We ran DFT-LDA on BaNiO2 [Cmcm] (+1.6% equibiaxial strain in (100)) (remark: doubtful: the gap is so narrow that the bands may be inverted) and found that its m_e* is 1.34 mₑ.
We ran HSE06 hybrid DFT on Mn3Fe3Pt2Ni2 [P4mm] (remark: doubtful: it relaxed to a cell whose proportions differ from the given one's by over 8%) and found that its net spin moment is 2.5 μ_B/atom.